Simulation summary

formula, symmetry, case, method, remark, result
ScRbCs2F6, -, "(110) surface slab, about 13 Å thick (on the ordered crystal's own axes)", HSE06, -, calculated Eg 7.36 eV
Al4Ni4CoTi, P1, "neutral Ti_Al defect (next to 2 Co and 6 Ni), 30-atom cell", r2SCAN, -, average outward displacement of the defect's nearest neighbors -0.003 Å; displacement d_max of the most displaced host atom 0.042 Å
NpBaP2O8, C2/c, "neutral v_Ba defect, 48-atom cell, from the pure elements", PBEsol, -, ΔEf 7.90 eV
SrMg5P4, P-3m1, -, r2SCAN, -, ΔHf -0.96 eV atom⁻¹
full-Heusler Ru2TiGe, -, -, PBEsol, -, ΔHf -0.72 eV atom⁻¹
Co2LaAsN, Cmcm, "(100) facet, 3.7 Å film", PET-OMat-S (machine-learned potential), -, surface energy σ 1.18 J/m²
TaCoAl5, P4/mmm, "Ir substituting for Co, 1 in 4", MACE-MPA-0 (machine-learned potential), -, energy of substitution -0.66 eV
TeSO4, Ima2, "(010) facet, 12.3 Å film", HSE06, -, calculated Eg 4.18 eV
Pt5Mn, C2/m, -, LDA (VWN), not the ground state, density of states N(E) averaged over approximately EF ± 0.4 eV 1.157 states/eV per atom; DOS spin polarization near EF 23.80 %; largest local magnetic moment (spin contribution) 3.656 μB
AlRu2Si, P4/mmm, "Ir_Ru defect, 1 in 16", PBEsol, -, energy of substitution -0.44 eV
Sn2CaO4, Imma, "Ga_Sn defect (6-fold site), 1 in 8", SevenNet-0 (machine-learned potential), -, energy of substitution -0.45 eV
Ag10Te4SeS, C2, -, PBEsol, -, average volume per atom 24.2 A^3/atom